DFT results

gas-phase dissociative electron attachment e⁻ + AsH2Me → AsH2 + CH3⁻ | CCSD(T)//ωB97X-D3(BJ) (remark: not checked against measurements) | thermochemical threshold energy at 0 K: 2.56 eV